Simulation summary

formula & case & method & remark & ⁷¹Ga C_Q [MHz] \\
\hline
amorphous InGaZnO4 of low density (4.75 g/cm³) & Ga atom (bonded to 4 O; 3.21 Å from the defect) at interstitial H (charge +1; as a hydroxyl; nearest metals Ga at 2.4 Å, In at 2.6 Å, Zn at 2.8 Å, Ga at 3.2 Å and Zn at 3.3 Å) & HSE06 on r2SCAN geometries & such values missed their lab check; a learned potential made the glass & -18.4 \\